Calculated properties

Formula  Symmetry  System  measured  Functional  Result
CuCoSnSe4  Imma  on the lattice of CuCoSnS4  -  BEEF-vdW  density of states within about 0.4 eV of the Fermi energy 0.285 states/eV per atom
ordered Mg0.5Cd0.5S  #156  in the MgZnS2 lattice  -  rMS-RPBEl  CBM effective mass 0.23 m_e
C11b Cr2Al  I4/mmm  -2% uniaxial strain along [100]  -  PBEsol+DMFT  calculated VBM–CBM gap 0.0 eV
copper zinc germanium selenide  #31  in the Cu2ZnSiSe4 lattice  unstrained Cu2ZnGeSe4 (tetragonal): band gap = 1.63 eV  DFT-HSE06  calculated VBM–CBM gap 1.1 eV